Calculated properties

At the HSE06 hybrid DFT level, Th3P2N2 (space group R-3m) shows a computed band gap of 1.08 eV.

At the r2SCAN meta-GGA level, UCo intermetallic (space group Fd-3m) shows a computed band gap of 0.00 eV.

According to r2SCAN meta-GGA, Cr5Sn intermetallic (space group C2/m) has a computed band gap of 0.00 eV.

At the HSE06 hybrid DFT level, the rubidium cobalt oxide Rb2CoO3 (space group Cmce) shows a computed band gap of 3.13 eV.

According to r2SCAN+rVV10, GeMoO5 (space group P21/c) has a computed band gap of 2.61 eV.

At the HSE06 hybrid DFT level, FeSc3O6 (space group Ia-3) shows a computed band gap of 3.84 eV.

At the HSE06 hybrid DFT level, Li2MgCdHfO5 (space group Cm) shows a computed band gap of 4.95 eV.

At the r2SCAN+rVV10 level, Bi2IrVTe6 (space group P21) shows a computed band gap of 0.53 eV.

At the HSE06 hybrid DFT level, CsRb2Au3Bi2 intermetallic (space group R-3m) shows a computed band gap of 1.46 eV.

According to r2SCAN meta-GGA, SrV3Si2 (space group Cmcm) has a computed band gap of 0.00 eV.

At the r2SCAN+rVV10 level, the samarium silver uranium oxide SmAgUO5 (space group P-1) (remark: 4f levels left out) shows a computed band gap of 1.44 eV.

At the r2SCAN+rVV10 level, the sodium tantalum tungsten nitride NaTaWN4 (space group P-1) shows a computed band gap of 1.48 eV.

At the r2SCAN meta-GGA level, the barium iron oxide Ba2Fe3O7 (space group P-421m) shows a computed band gap of 0.25 eV.

According to HSE06 hybrid DFT, LiNO3 (space group P4332) has a computed band gap of 5.89 eV.

According to r2SCAN+rVV10, IrSF (space group P61) has a computed band gap of 1.45 eV.

At the r2SCAN0 level, Na2Se2O7 (space group P-1) shows a computed band gap of 6.65 eV.